Calculated properties

Within PBEsol, tetragonal ordered Mg0.5Zn0.5Au (space group P4/mmm) is found to have an elastic Debye temperature of 204.3 K.